low-density a-InGaZnO₄ model with ρ = 5.53 g·cm⁻³, In atom (neighbours O at 2.04, 2.07, 2.13 and 2.14 Å; nearest metal Ga at 3.05 Å; 2.18 Å from the defect) at an O vacancy (charge +2; the missing O was bonded to 1 In, 1 Ga and 1 Zn; nearest metals Ga at 1.8 Å, Zn at 1.8 Å, In at 2.2 Å, Zn at 2.8 Å and Zn at 3.3 Å); LAK ΔSCF on r2SCAN geometries (remark: not checked against measurements; a learned potential made the glass; without the cell's charged background, about 0.2 eV higher per unit of positive charge); XPS chemical shift ΔEb of the In 3d level relative to its mean in the defect-free film 0.71 eV